Calculated properties

HgIn2GeN4 in I-42m by r2SCAN+rVV10 => bulk modulus K 152 GPa
Co2ZrGe in Fm-3m by r2SCAN => bulk modulus K 179 GPa
ScTi6Ru7 in R-3 by r2SCAN => bulk modulus K 216 GPa
TiTa6MoP8 in Cmm2 by PBEsol => bulk modulus K 213 GPa
VRe3C2 in P63/mmc by PBEsol => bulk modulus K 381 GPa
Co3Ir2Ga4Al in C2/m by r2SCAN => bulk modulus K 201 GPa
In12Ga4BiP15 in I-43m by r2SCAN => bulk modulus K 69 GPa
PdPtInPb in Cmcm by r2SCAN => bulk modulus K 111 GPa